Computed values

At the PBEsol level, tetragonal (P42/nmc) ZrO2 co-doped with 6.25 at.% Y and 6.25 at.% Nb (cation basis) (epitaxially strained to the (001) plane of the polar phase at 0% biaxial strain, in its own lowest-energy orientation, single Zr28Y2Nb2O64 SQS) (remark: not checked against measurements) shows a short lattice constant of the pseudocubic cell of 5.059 Å, an intermediate axis length of the pseudocubic unit cell of 5.074 Å and a longest pseudocubic lattice constant of 5.262 Å.
At the r2SCAN level, tetragonal (P42/nmc) HfO2 with La on 6.25% of the cation sites and F on 3.12% of the anion sites (stress-free, one quasi-random Hf30La2O62F2 cell) (remark: not checked against measurements; the tetragonal cell has distorted in this method) shows a short lattice constant of the pseudocubic cell of 5.118 Å, an intermediate axis length of the pseudocubic unit cell of 5.121 Å and a longest pseudocubic lattice constant of 5.286 Å.
At the PBEsol level, calcium-doped tetragonal ZrO2 (space group P42/nmc) with Ca on 3.12% of its cation sites and compensating vacancies on 1.56% of its O sites (epitaxially strained to the (111) plane of the polar phase at 0% biaxial strain, in its own lowest-energy orientation, single Zr31CaO63 SQS) (remark: not checked against measurements) shows a short lattice constant of the pseudocubic cell of 5.083 Å, an intermediate axis length of the pseudocubic unit cell of 5.084 Å and a longest pseudocubic lattice constant of 5.182 Å.
At the PBEsol level, antipolar orthorhombic (Pbca) Hf0.5Zr0.5O2 with Gd on 6.25% of the cation sites and compensating vacancies on 1.56% of the O sites (clamped to the polar phase's (111) plane at -3% biaxial strain, in its own lowest orientation, one quasi-random Hf15Zr15Gd2O63 cell) (remark: not checked against measurements) shows a short lattice constant of the pseudocubic cell of 4.974 Å, an intermediate axis length of the pseudocubic unit cell of 5.036 Å and a longest pseudocubic lattice constant of 5.194 Å.
According to r2SCAN, ZrO2:Nd (6.25 cat%) in the monoclinic P21/c phase with compensating V_O on 1.56% of sites (σ = 0, single SQS configuration, Zr30Nd2O63) (remark: not checked against measurements) has a short lattice constant of the pseudocubic cell of 5.177 Å, an intermediate axis length of the pseudocubic unit cell of 5.258 Å and a longest pseudocubic lattice constant of 5.346 Å.
At the r2SCAN level, Ti:Hf0.5Zr0.5O2 in the non-polar Pbcn phase, 6.25% Ti on cation sites (σ = 0, single SQS configuration, Hf15Zr15Ti2O64) (remark: not checked against measurements) shows a short lattice constant of the pseudocubic cell of 4.925 Å, an intermediate axis length of the pseudocubic unit cell of 5.204 Å and a longest pseudocubic lattice constant of 5.712 Å.
At the PBEsol level, antipolar orthorhombic (Pbca) ZrO2 (clamped to the polar phase's (001) plane at +2% biaxial strain, in its own lowest orientation) (remark: not checked against measurements) shows a short lattice constant of the pseudocubic cell of 4.939 Å, an intermediate axis length of the pseudocubic unit cell of 5.152 Å and a longest pseudocubic lattice constant of 5.362 Å.
According to PBEsol, monoclinic ZrO2, space group P21/c, with Sc on 3.12% and Ta on 3.12% of cation sites (σ = 0, single SQS configuration, Zr30ScTaO64) (remark: not checked against measurements) has a short lattice constant of the pseudocubic cell of 5.121 Å, an intermediate axis length of the pseudocubic unit cell of 5.203 Å and a longest pseudocubic lattice constant of 5.289 Å.
According to r2SCAN+rVV10, yttrium-doped tetragonal ZrO2 (space group P42/nmc) with Y on 6.25% of its cation sites and compensating vacancies on 1.56% of its O sites (epitaxially strained to the (111) plane of the polar phase at +1% biaxial strain, in its own lowest-energy orientation, single Zr30Y2O63 SQS) (remark: not checked against measurements) has a short lattice constant of the pseudocubic cell of 5.111 Å, an intermediate axis length of the pseudocubic unit cell of 5.121 Å and a longest pseudocubic lattice constant of 5.221 Å.
At the r2SCAN level, non-polar orthorhombic (Pbcn) HfO2 with Mo on 6.25% of the cation sites and charge-compensating vacancies on 3.12% of the cation sites (σ = 0, single SQS configuration, Hf29Mo2O64) (remark: not checked against measurements) shows a short lattice constant of the pseudocubic cell of 4.905 Å, an intermediate axis length of the pseudocubic unit cell of 5.196 Å and a longest pseudocubic lattice constant of 5.722 Å.
At the r2SCAN level, vacancy-compensated Mg-doped Hf0.5Zr0.5O2 in the antipolar Pbca structure, 3.12% Mg on cation sites, 1.56% V_O on O sites (epitaxially strained to the (001) plane of the polar phase at -3% biaxial strain, in its own lowest-energy orientation, single Zr16Hf15MgO63 SQS) (remark: not checked against measurements) shows a short lattice constant of the pseudocubic cell of 4.898 Å, an intermediate axis length of the pseudocubic unit cell of 5.100 Å and a longest pseudocubic lattice constant of 5.292 Å.
According to r2SCAN+rVV10, tetragonal Hf0.75Zr0.25O2 (P42/nmc) whose O sites are 6.25% vacant, uncompensated (σ = 0, single SQS configuration, Hf24Zr8O60) (remark: not checked against measurements) has a short lattice constant of the pseudocubic cell of 5.054 Å, an intermediate axis length of the pseudocubic unit cell of 5.057 Å and a longest pseudocubic lattice constant of 5.158 Å.
At the PBEsol level, vacancy-compensated Al-doped ZrO2 in the antipolar Pbca structure, 6.25% Al on cation sites, 1.56% V_O on O sites (epitaxially strained to the (001) plane of the polar phase at +3% biaxial strain, in its own lowest-energy orientation, single Zr30Al2O63 SQS) (remark: not checked against measurements) shows a short lattice constant of the pseudocubic cell of 4.883 Å, an intermediate axis length of the pseudocubic unit cell of 5.184 Å and a longest pseudocubic lattice constant of 5.398 Å.
At the r2SCAN level, monoclinic ZrO2, space group P21/c, with Ga on 3.12% and Nb on 3.12% of cation sites (σ = 0, single SQS configuration, Zr30GaNbO64) (remark: not checked against measurements) shows a short lattice constant of the pseudocubic cell of 5.141 Å, an intermediate axis length of the pseudocubic unit cell of 5.199 Å and a longest pseudocubic lattice constant of 5.335 Å.
According to PBEsol, tetragonal (P42/nmc) Hf0.5Zr0.5O2 co-doped with Gd on 6.25% and Ce on 3.12% of the cation sites, with compensating vacancies on 1.56% of the O sites (σ = 0, single SQS configuration, Zr15Hf14Gd2CeO63) (remark: not checked against measurements) has a short lattice constant of the pseudocubic cell of 5.094 Å, an intermediate axis length of the pseudocubic unit cell of 5.112 Å and a longest pseudocubic lattice constant of 5.158 Å.
At the r2SCAN+rVV10 level, monoclinic (P21/c) ZrO2 with Y on 12.5% of the cation sites, Ce on 6.25% of the cation sites and compensating vacancies on 3.12% of the O sites (stress-free, one quasi-random Zr26Y4Ce2O62 cell) shows a short lattice constant of the pseudocubic cell of 5.217 Å, an intermediate axis length of the pseudocubic unit cell of 5.228 Å and a longest pseudocubic lattice constant of 5.380 Å.
According to r2SCAN+rVV10, non-polar orthorhombic (Pbcn) HfO2 with Sc on 3.12% of the cation sites and Nb on 3.12% of the cation sites (stress-free, one quasi-random Hf30ScNbO64 cell) (remark: not checked against measurements) has a short lattice constant of the pseudocubic cell of 4.894 Å, an intermediate axis length of the pseudocubic unit cell of 5.199 Å and a longest pseudocubic lattice constant of 5.711 Å.
According to PBEsol, ZrO2:Sr (6.25 cat%) in the monoclinic P21/c phase with compensating V_O on 3.12% of sites (epitaxially strained to the (001) plane of the polar phase at 0% biaxial strain, in its own lowest-energy orientation, single Zr30Sr2O62 SQS) (remark: not checked against measurements) has a short lattice constant of the pseudocubic cell of 5.056 Å, an intermediate axis length of the pseudocubic unit cell of 5.279 Å and a longest pseudocubic lattice constant of 5.318 Å.
According to r2SCAN, monoclinic ZrO2 (P21/c) containing Mo substituents at 12.5% of cation sites, with charge neutrality kept by cation vacancies at 6.25% of cation sites (σ = 0, single SQS configuration, Zr26Mo4O64) (remark: not checked against measurements) has a short lattice constant of the pseudocubic cell of 5.115 Å, an intermediate axis length of the pseudocubic unit cell of 5.194 Å and a longest pseudocubic lattice constant of 5.364 Å.
At the PBEsol level, antipolar orthorhombic (Pbca) Hf0.5Zr0.5O2 with S on 3.12% of the anion sites (σ = 0, single SQS configuration, Hf16Zr16O62S2) (remark: not checked against measurements) shows a short lattice constant of the pseudocubic cell of 5.032 Å, an intermediate axis length of the pseudocubic unit cell of 5.081 Å and a longest pseudocubic lattice constant of 5.274 Å.
At the LDA level, ZrO2 in the antipolar Pbca structure, dual-substituted on the cation sublattice with 12.5% Y and 12.5% Nb (σ = 0, single SQS configuration, Zr24Y4Nb4O64) (remark: not checked against measurements) shows a short lattice constant of the pseudocubic cell of 4.998 Å, an intermediate axis length of the pseudocubic unit cell of 5.046 Å and a longest pseudocubic lattice constant of 5.214 Å.
According to PBEsol, tetragonal (P42/nmc) Hf0.5Zr0.5O2 with Si on 6.25% of the cation sites (clamped to the polar phase's (111) plane at +1% biaxial strain, in its own lowest orientation, one quasi-random Hf15Zr15Si2O64 cell) (remark: not checked against measurements; the tetragonal cell is distorted, and is tetragonal only on average) has a short lattice constant of the pseudocubic cell of 5.026 Å, an intermediate axis length of the pseudocubic unit cell of 5.107 Å and a longest pseudocubic lattice constant of 5.189 Å.
According to PBEsol, monoclinic (P21/c) Hf0.5Zr0.5O2 with Al on 12.5% of the cation sites, Ti on 6.25% of the cation sites and compensating vacancies on 3.12% of the O sites (stress-free, one quasi-random Hf13Zr13Al4Ti2O62 cell) (remark: not checked against measurements) has a short lattice constant of the pseudocubic cell of 5.067 Å, an intermediate axis length of the pseudocubic unit cell of 5.102 Å and a longest pseudocubic lattice constant of 5.260 Å.
According to r2SCAN, vacancy-compensated Sm-doped HfO2 in the antipolar Pbca structure, 6.25% Sm on cation sites, 1.56% V_O on O sites (σ = 0, single SQS configuration, Hf30Sm2O63) (remark: not checked against measurements) has a short lattice constant of the pseudocubic cell of 5.047 Å, an intermediate axis length of the pseudocubic unit cell of 5.095 Å and a longest pseudocubic lattice constant of 5.252 Å.
At the r2SCAN+rVV10 level, HfO2:Mg (6.25 cat%) in the monoclinic P21/c phase with compensating V_O on 3.12% of sites (epitaxially strained to the (111) plane of the polar phase at +2% biaxial strain, in its own lowest-energy orientation, single Hf30Mg2O62 SQS) (remark: not checked against measurements) shows a short lattice constant of the pseudocubic cell of 4.943 Å, an intermediate axis length of the pseudocubic unit cell of 5.113 Å and a longest pseudocubic lattice constant of 5.273 Å.
According to LDA, aluminum-doped tetragonal Hf0.5Zr0.5O2 (space group P42/nmc) with Al on 18.8% of its cation sites and compensating vacancies on 4.69% of its O sites (σ = 0, single SQS configuration, Hf13Zr13Al6O61) (remark: not checked against measurements; the tetragonal cell is distorted, and is tetragonal only on average) has a short lattice constant of the pseudocubic cell of 4.962 Å, an intermediate axis length of the pseudocubic unit cell of 4.986 Å and a longest pseudocubic lattice constant of 5.085 Å.
At the LDA level, non-polar orthorhombic (Pbcn) HfO2 with Nb on 6.25% of the cation sites and N on 3.12% of the anion sites (stress-free, one quasi-random Hf30Nb2O62N2 cell) (remark: not checked against measurements) shows a short lattice constant of the pseudocubic cell of 4.876 Å, an intermediate axis length of the pseudocubic unit cell of 5.139 Å and a longest pseudocubic lattice constant of 5.647 Å.
According to r2SCAN+rVV10, tetragonal (P42/nmc) ZrO2 with Ca on 6.25% of the cation sites and compensating vacancies on 3.12% of the O sites (clamped to the polar phase's (111) plane at +2% biaxial strain, in its own lowest orientation, one quasi-random Zr30Ca2O62 cell) (remark: not checked against measurements; the tetragonal cell is distorted, and is tetragonal only on average) has a short lattice constant of the pseudocubic cell of 5.143 Å, an intermediate axis length of the pseudocubic unit cell of 5.159 Å and a longest pseudocubic lattice constant of 5.192 Å.
At the PBEsol level, barium-doped tetragonal ZrO2 (space group P42/nmc) with Ba on 3.12% of its cation sites and compensating vacancies on 1.56% of its O sites (epitaxially strained to the (001) plane of the polar phase at -1% biaxial strain, in its own lowest-energy orientation, single Zr31BaO63 SQS) (remark: not checked against measurements) shows a short lattice constant of the pseudocubic cell of 5.002 Å, an intermediate axis length of the pseudocubic unit cell of 5.119 Å and a longest pseudocubic lattice constant of 5.223 Å.
At the r2SCAN+rVV10 level, strontium-doped tetragonal HfO2 (space group P42/nmc) with Sr on 6.25% of its cation sites and compensating vacancies on 3.12% of its O sites (epitaxially strained to the (111) plane of the polar phase at -2% biaxial strain, in its own lowest-energy orientation, single Hf30Sr2O62 SQS) (remark: not checked against measurements; the tetragonal cell is distorted, and is tetragonal only on average) shows a short lattice constant of the pseudocubic cell of 5.078 Å, an intermediate axis length of the pseudocubic unit cell of 5.085 Å and a longest pseudocubic lattice constant of 5.167 Å.
At the PBEsol level, non-polar orthorhombic (Pbcn) HfO2 with Co on 9.38% of the cation sites and compensating vacancies on 4.69% of the O sites (stress-free, one quasi-random Hf29Co3O61 cell) (remark: not checked against measurements) shows a short lattice constant of the pseudocubic cell of 4.906 Å, an intermediate axis length of the pseudocubic unit cell of 5.195 Å and a longest pseudocubic lattice constant of 5.685 Å.
According to r2SCAN+rVV10, tetragonal (P42/nmc) Hf0.5Zr0.5O2 co-doped with Al on 6.25% and Si on 3.12% of the cation sites, with compensating vacancies on 1.56% of the O sites (σ = 0, single SQS configuration, Zr15Hf14Al2SiO63) (remark: not checked against measurements; the tetragonal cell is distorted, and is tetragonal only on average) has a short lattice constant of the pseudocubic cell of 5.040 Å, an intermediate axis length of the pseudocubic unit cell of 5.061 Å and a longest pseudocubic lattice constant of 5.197 Å.